First-principles data

When the etch step (*Ge)(*GeH)2Ge• + BCl3(g) → (*Ge)(*GeH)2GeCl + BCl2(g) (the dangling bond taking Cl from BCl3) on Ge(110), with one H on each top Ge atom (1.36 nm² cell) is calculated with HSE06-D3(BJ)//r²SCAN+rVV10 with a ωB97M-V cluster correction (remark: not checked against measurements), the energy change on adsorption of the intact reactant (negative if bound) is -0.39 eV and the ΔE_rxn with reactants and products at infinite separation is 1.38 eV.

When the reaction ZrCp2Cl2* → ZrCpCl2* + (Cp)* on Si-terminated ZrSi2(021) (axes c < a < b) is calculated with harmonic transition-state theory on optB88-vdW//rev-vdW-DF2 (remark: the same calculation in rev-vdW-DF2 missed its lab check on barriers; the barrier may be far too high, as the path may not begin at the reactant's lowest pose; the saddle is mainly another motion than the bond's breaking), the log10 of the rate constant of the forward reaction in s⁻¹ at 200 °C is 2.6, the log10 of the rate constant of the forward reaction in s⁻¹ at 300 °C is 4.4, the log10 of the rate constant of the forward reaction in s⁻¹ at 400 °C is 5.6, the log10 of the site-normalized backward rate constant in s⁻¹ at unit coverages, 300 °C is -3.0 and the common logarithm of the reaction probability per molecule striking the surface from the gas at 300 °C is -3.6.